Calculated properties

transition-state theory on r2SCAN+rVV10 predicts that the reaction [C6H6N]* + Ru(tmm)(CO)3 → [C6H6N]Ru(tmm)(CO)2* + CO (Ru(tmm)(CO)3 = tricarbonyl(trimethylenemethane)ruthenium) at a full inhibitor layer of aniline (bound by aniline → C6H6N* + H*; 1.7 per nm²) on pristine amorphous HfO₂ (supercell area 1.19 nm², p_gas = 10 Pa) (remark: not checked against measurements; an unconfirmed saddle; one patch of a glass that a learned potential made; with estimated vibrations) has a log10 of the prefactor of the reaction from the adsorbed state in s⁻¹ (250 °C) of 12.7 and a log10 of the rate constant of the reaction from the adsorbed state in s⁻¹ (250 °C) of -8.9. transition-state theory on rev-vdW-DF2//r2SCAN+rVV10 predicts that the reaction C2H5S2* → C2H5S* + S* at a full inhibitor layer of 1,2-ethanedithiol (bound by ethanedithiol → C2H5S2* + ½ H2; 3.4 per nm²) on clean W(110) (A = 1.48 nm² per cell) (remark: r2SCAN+rVV10 missed its lab check on layers' densities and losses; with estimated vibrations) has a Arrhenius activation energy of the forward reaction (250 °C) of 0.18 eV, a log10 of the rate constant of the forward reaction in s⁻¹ (250 °C) of 11.4 and a log10 of the forward rate per site in s⁻¹, ignoring the reverse reaction (250 °C) of 11.3. transition-state theory on r2SCAN+rVV10 gives H2O adsorbed on a full inhibitor layer of butylphosphonic acid (bound by BuPO3H2 → PC4H10O3* + H*; 3.8 per nm²) on clean (001) surface of C54-TiSi₂ (A = 1.57 nm² per cell) (remark: this method missed its lab check on layers' densities and losses; includes a rearrangement of the surface; the slab has a lower form) a Arrhenius activation energy of molecular desorption (250 °C) of 0.81 eV, a log10 of the prefactor of molecular desorption in s⁻¹ (250 °C) of 16.8, a log10 of the rate constant of molecular desorption in s⁻¹ (150 °C) of 7.1, a log10 of the rate constant of molecular desorption in s⁻¹ (250 °C) of 8.9, a log10 of the rate constant of molecular desorption in s⁻¹ (350 °C) of 10.2 and a log10 of the rate constant of molecular desorption in s⁻¹ (450 °C) of 11.1. rev-vdW-DF2//r2SCAN+rVV10 predicts that bis(ethylcyclopentadienyl)ruthenium adsorbed on Si-OH/Ge-H-terminated Si₀.₅Ge₀.₅(100), every dimer having OH on its Si and H on its Ge, on alternate sides of the row (A = 1.22 nm² per cell) (remark: not checked against measurements; one random arrangement of the alloy) has a molecular adsorption energy (negative if bound) of -0.90 eV. transition-state theory on r2SCAN+rVV10 (no better than guessing on published processes) gives the initial uptake of RuO4 with no inhibitor on bare Cu(100) vs. a-SiO₂ (4.1 OH/nm²) (gas-phase precursor at a pressure of 10 Pa) (remark: this method missed its lab check on sticking probabilities; first steps on ideal surfaces, not a film's selectivity; one patch of a glass that a learned potential made; the limits are for a further step that takes 1 s or no time; the slab has a lower form; this approach missed its lab check on selectivity; uptake on Cu(100) may be too high) a lower limit of log10 of the uptake rate on Cu(100) over that on SiO2 (150 °C) of 11.3, a lower limit of log10 of the uptake rate on Cu(100) over that on SiO2 (250 °C) of 10.0, a lower limit of log10 of the uptake rate on Cu(100) over that on SiO2 (350 °C) of 9.1, a upper limit of log10 of the uptake rate on Cu(100) over that on SiO2 (150 °C) of 23.4, a upper limit of log10 of the uptake rate on Cu(100) over that on SiO2 (250 °C) of 22.0 and a upper limit of log10 of the uptake rate on Cu(100) over that on SiO2 (350 °C) of 21.1. optB88-vdW//r2SCAN+rVV10 predicts that the reaction [C4H9S]* + Hf(NMe2)4 → NMe2* + [C4H9S]Hf(NMe2)3 (Hf(NMe2)4 = tetrakis(dimethylamido)hafnium) at a full inhibitor layer of butanethiol (bound by BuSH → C4H9S* + H*; 2.5 per nm²) on bare TiC(100) (1.21 nm² cell) (remark: not checked against measurements; from a constrained structure, not a true saddle; the true top may be higher) has a transition-state energy (relative to the separated reactants) of 0.10 eV and an activation barrier (from the adsorbed state) of 1.30 eV. transition-state theory on HSE06-D3(BJ)//r2SCAN+rVV10 predicts that the reaction O-H* + RuCpEt(CO)2 → O-Ru(C5H5)(CO)2* + C2H6 (RuCpEt(CO)2 = dicarbonyl(cyclopentadienyl)(ethyl)ruthenium) at a full inhibitor layer of bis(dimethylamino)dimethylsilane (bound by SiMe2(NMe2)2 + H* → SiC4H12N* + C2H7N; 2.1 per nm²) on a-SiO₂ (4.1 OH/nm²) (supercell area 1.45 nm², p_gas = 10 Pa) (remark: not checked against measurements; a structure isn't fully relaxed; from a constrained structure, not a true saddle; one patch of a glass that a learned potential made; the final products' energy is unknown; the slab has a lower form; with estimated vibrations) has a log10 of the net rate per site in s⁻¹, ignoring competing reactions (150 °C) of -37.9, a log10 of the net rate per site in s⁻¹, ignoring competing reactions (250 °C) of -30.9 and a log10 of the net rate per site in s⁻¹, ignoring competing reactions (350 °C) of -26.1. transition-state theory on r2SCAN+rVV10 predicts that the reaction HfCp2Me2 → C12H15Hf* + H* (by C-H scission; HfCp2Me2 = bis(cyclopentadienyl)dimethylhafnium) at a full inhibitor layer of bis(dimethylamino)dimethylsilane (bound by SiMe2(NMe2)2 → SiC6H17N2* + ½ H2; 1.9 per nm²), less one molecule per cell, on bare Ru(0001) (1.57 nm² cell, gas at 10 Pa) (remark: not checked against measurements; assumes that the H is carried off; with estimated vibrations) has a log10 of the net rate per site in s⁻¹, ignoring competing reactions (150 °C) of 4.1, a log10 of the net rate per site in s⁻¹, ignoring competing reactions (250 °C) of 4.1 and a log10 of the net rate per site in s⁻¹, ignoring competing reactions (350 °C) of 4.1. r2SCAN+rVV10 gives bis(acetylacetonato)dicarbonylruthenium adsorbed on w-CoO(0001) with a bridging OH density of 5.7 × 10¹⁴ cm⁻² (Co native oxide model) (A = 1.40 nm² per cell) (remark: a lower, reacted state exists) a shortest distance from the molecule's O to the surface's H of 1.84 Å and a net Bader charge of the adsorbed molecule of -0.05 e. transition-state theory on optB88-vdW//r2SCAN+rVV10 predicts that the reaction [C4H9S]* + MoO2(acac)2 → acac* + [C4H9S]MoO2(acac) (MoO2(acac)2 = bis(acetylacetonato)dioxomolybdenum) at a full inhibitor layer of butanethiol (bound by BuSH → C4H9S* + ½ H2; 5.6 per nm²), less one molecule per cell, on bare TiN(100) surface (supercell area 1.78 nm², p_gas = 10 Pa) (remark: not checked against measurements; a higher saddle may lie on the way; a structure isn't fully relaxed; from a constrained structure, not a true saddle; its electronic state is in doubt; other bonds change too; the reference layer relaxed to a lower form; with estimated vibrations) has a log10 of the net rate per site in s⁻¹, ignoring competing reactions (150 °C) of -33.9, a log10 of the net rate per site in s⁻¹, ignoring competing reactions (250 °C) of -28.2 and a log10 of the net rate per site in s⁻¹, ignoring competing reactions (350 °C) of -24.4. r2SCAN+rVV10 predicts that the reaction Ru(PhEt)(Et-chd) → Ru(PhEt)* + Et-chd* (Ru(PhEt)(Et-chd) = (1-ethyl-1,4-cyclohexadiene)(ethylbenzene)ruthenium) at a full inhibitor layer of pyridine (bound by pyridine → C5H4N* + ½ H2; 4.7 per nm²) on clean Cu(111) (A = 1.48 nm² per cell) (remark: not checked against measurements; a surface atom is drawn up, over an unknown barrier; from a constrained structure, not a true saddle; its electronic state is in doubt) has a transition-state energy (relative to the separated reactants) of 3.47 eV, an activation barrier (from the adsorbed state) of 4.19 eV and a shift of the transition-state energy by the inhibitor (inhibited less uninhibited surface, each at its best site) of 3.75 eV. rev-vdW-DF2//r2SCAN+rVV10 predicts that the reaction [C8H17O3P]H* + MoCl5 → [C8H17O3P]MoCl4* + HCl at a full inhibitor layer of octylphosphonic acid (bound by OctPO3H2 → PC8H18O3* + ½ H2; 5.9 per nm²), less one molecule per cell, on clean Mo(110) (A = 1.54 nm² per cell) (remark: not checked against measurements; a higher saddle may lie on the way; from a constrained structure, not a true saddle; the reference layer relaxed to a lower form) has a transition-state energy (relative to the separated reactants) of 0.25 eV. transition-state theory on ωB97M-V//r2SCAN+rVV10 predicts that the reaction [C8H11O2Si]* + Mo(CO)6 → [C8H11O2Si]Mo(CO)5* + CO at a full inhibitor layer of trimethoxy(phenyl)silane (bound by SiPh(OMe)3 + H* → SiC8H11O2* + CH4O; 1.8 per nm²) on amorphous Al2O3 with 7.2 OH per nm² (1.11 nm² cell, gas at 10 Pa) (remark: not checked against measurements; one patch of a glass that a learned potential made; the slab has a lower form; with estimated vibrations) has a log10 of the net rate per site in s⁻¹, ignoring competing reactions (150 °C) of -7.0, a log10 of the net rate per site in s⁻¹, ignoring competing reactions (250 °C) of -5.6 and a log10 of the net rate per site in s⁻¹, ignoring competing reactions (350 °C) of -4.6. r2SCAN+rVV10 gives the reaction Ru(tmm)(CO)3 → Ru(tmm)(CO)2* + CO (Ru(tmm)(CO)3 = tricarbonyl(trimethylenemethane)ruthenium) at a full inhibitor layer of 3-hexyne (bound by hexyne + H* → C6H11*; 2.7 per nm²), less one molecule per cell, on amorphous WO₃ with 4.1 OH/nm² (model of the native oxide on W) (A = 1.46 nm² per cell) (remark: not checked against measurements; from a constrained structure, not a true saddle; one patch of a glass that a learned potential made) a transition-state energy (relative to the separated reactants) of 1.26 eV, an activation barrier (from the adsorbed state) of 1.99 eV and a shift of the transition-state energy by the inhibitor (inhibited less uninhibited surface, each at its best site) of 0.33 eV. r2SCAN+rVV10 gives the reaction MoOCl4 → MoOCl3* + Cl* on a-InGaZnO₄ (6.9 OH/nm²) (A = 1.16 nm² per cell) (remark: not checked against measurements; one patch of a glass that a learned potential made; other bonds change too; the slab has a lower form) a reaction energy (from the separated reactants to the adsorbed products) of -2.27 eV. transition-state theory on rev-vdW-DF2//r2SCAN+rVV10 gives the reaction Ru(C6H6)(chd) → Ru(C6H6)* + chd (Ru(C6H6)(chd) = (benzene)(1,3-cyclohexadiene)ruthenium) on a-TiO₂ (4.1 OH/nm²) (supercell area 1.46 nm², p_gas = 10 Pa) (remark: this method missed its lab check on sticking probabilities; a higher saddle may lie on the way; a lower path may exist; an upper limit; its electronic state is in doubt; one patch of a glass that a learned potential made) a log10 of the rate constant of the reaction from the adsorbed state in s⁻¹ (250 °C) of 1.9.